Simulation summary

At the r2SCAN level, Mg2NbO6Sc (space group R3) shows a shear modulus of 82 GPa and an elastic modulus of 210 GPa.
At the r2SCAN level, LiMnCoSb (space group F-43m) shows a shear modulus of 62 GPa and an elastic modulus of 157 GPa.
At the r2SCAN level, CuFSSr (space group P4/nmm) shows a shear modulus of 37 GPa and an elastic modulus of 95 GPa.
According to r2SCAN, Co2Si (space group Pnma) has a shear modulus of 118 GPa and an elastic modulus of 303 GPa. In the lab, Co2Si (Pnma) shows a Young's modulus of 150 GPa.